Calculated properties

Sn2BiTaO6 (Pmm2)
functional: vdW-DF-C09
remark: doubtful
hole mass (harmonic mean over directions): 1.806 m_e

Lu2YN3 (Immm)
functional: r2SCAN meta-GGA
bulk modulus: 180 GPa

Ta2Nb4AsP5 (Cm), +1% uniaxial deformation along [001]
functional: DFT (PBE)
lattice constant a: 11.93 Å
lattice constant b: 3.340 Å
lattice constant c: 10.23 Å
density: 8.191 g/cm³
mean distance to the nearest neighbour: 2.547 Å
shortest distance from P to its first shell of neighbours: 2.532 Å

Cu2TlSe2 (I4/mmm), -2.4% equibiaxial strain in (100)
functional: r2SCAN+rVV10
density of states within about 0.2 eV of the Fermi level: 0.462 states/eV per atom

AlH3 (R-3c), -0.8% biaxial strain in the (0001) plane
functional: DFT (PBEsol)
lowest optical phonon at the zone centre (negative if imaginary): 284.0 cm⁻¹

VH2 (Fm-3m), cell parameters taken from TiH2
functional: MACE-MPA-0 (machine-learned potential)
remark: without LO-TO splitting
highest zone-center phonon: 1152 cm-1

CoNiAl2 (P4/mmm), -1.2% biaxial strain in the (100) plane
functional: DFT-LDA
density of states within about 0.2 eV of the Fermi level: 0.595 states/eV per atom
mean Fermi velocity: 3.719 10⁵ m/s
energy relative to the unstrained cell: 2.191 meV/atom
mean in-plane stress, positive in tension: -2.332 GPa

NbWReS6, sheet, +0.5% uniaxial strain in its plane, at right angles to a shortest lattice vector
functional: HSE06@PBE
remark: doubtful: the step to a band edge, which was taken from another method's bands, may not hold here
electron affinity: 4.11 eV